According to r²SCAN-D4//rev-vdW-DF2, gaseous GaC6H13O3 in the saturated vapor over solid Ga2(C4H7O3)2(Me)4 (C4H7O3 has SMILES COC(=O)C(C)[O-]) (molecular solid, SG P21, 2 f.u./primitive cell) (remark: the same calculation in rev-vdW-DF2 missed its lab check on differences between like compounds; melting and decomposition are ignored; this method overstates metal-organics' vapor pressures, on average over tenfold) has a y_i at T_sat(1 Torr) of 0.0054. According to r²SCAN+rVV10//rev-vdW-DF2, gaseous CuC14H25N2O in the saturated vapor over solid Cu2(C14H25N2O)2 (C14H25N2O has SMILES COC(=NC1CCCCC1)[N-]C1CCCCC1) (molecular crystal, space group P21/c, 2 formula units per primitive cell) (remark: the same calculation in rev-vdW-DF2 missed its lab check on differences between like compounds; melting and decomposition are ignored; a very soft mode may overstate the entropy and pressure) has a y_i at T_sat(1 Torr) of 4.6e-17. According to rev-vdW-DF2, gaseous Ga2(C3H7S)6 in the saturated vapor over solid Ga2(C3H7S)6 (C3H7S has SMILES CC(C)[S-]) (molecular crystal in P-1, 1 formula unit in the primitive cell, hypothetical structure modelled on the Al analogue, disorder replaced by one ordered configuration) (remark: this method missed its lab check on differences between like compounds; melting and decomposition are ignored; this method overstates metal-organics' vapor pressures, on average over tenfold; this functional's sublimation energies depend on the pseudopotentials) has a y_i at T_sat(1 Torr) of 0.18. According to r²SCAN-D4//rev-vdW-DF2, gaseous Hf2(acac)2(OiPr)6 in the saturated vapor over solid Hf2(acac)2(OiPr)6 (P-1 molecular crystal, 1 f.u. per primitive unit cell, hypothetical packing using the Zr analogue as template) (remark: the same calculation in rev-vdW-DF2 missed its lab check on differences between like compounds; melting and decomposition are ignored; this method overstates metal-organics' vapor pressures, on average over tenfold) has a y_i at T_sat(1 Torr) of 1. According to rev-vdW-DF2, gaseous Al3(C6H18PSi2)3H6 in the saturated vapor over solid Al3(C6H18PSi2)3H6 (C6H18PSi2 has SMILES C[Si](C)(C)[P-][Si](C)(C)C) (molecular crystal, space group P63) (remark: this method missed its lab check on differences between like compounds; melting and decomposition are ignored; this method overstates metal-organics' vapor pressures, on average over tenfold; this functional's sublimation energies depend on the pseudopotentials) has a y_i at T_sat(1 Torr) of 1. According to PBE0-D4//rev-vdW-DF2, gaseous ZrC10H27N3Si in the saturated vapor over solid Zr2(C6H15NSi)2(NMe2)4 (C6H15NSi has SMILES CC(C)(C)[Si](C)(C)[N-2]) (molecular crystal, space group P21/c, Z = 2 in the primitive cell) (remark: the same calculation in rev-vdW-DF2 missed its lab check on differences between like compounds; melting and decomposition are ignored; this method overstates metal-organics' vapor pressures, on average over tenfold) has a y_i at T_sat(1 Torr) of 3e-29. According to rev-vdW-DF2, gaseous HfC10H27N3Si in the saturated vapor over solid Hf2(C6H15NSi)2(NMe2)4 (C6H15NSi has SMILES CC[Si]([N-2])(CC)CC) (molecular crystal, space group P21/c, 2 formula units per primitive cell, hypothetical packing copied from the Ti analogue) (remark: this method missed its lab check on differences between like compounds; melting and decomposition are ignored; this method overstates metal-organics' vapor pressures, on average over tenfold; this functional's sublimation energies depend on the pseudopotentials) has a y_i at T_sat(1 Torr) of 8.1e-25. According to PBE0-D4//rev-vdW-DF2, gaseous WC4F6O4 in the saturated vapor over solid W2(O2CCF3)4 (molecules joined by long bonds, space group P-1, 1 formula unit per primitive cell, hypothetical packing copied from the Mo analogue) (remark: the same calculation in rev-vdW-DF2 missed its lab check on differences between like compounds; melting and decomposition are ignored; this method overstates metal-organics' vapor pressures, on average over tenfold; a very soft mode may overstate the entropy and pressure) has a y_i at T_sat(1 Torr) of 9.4e-35.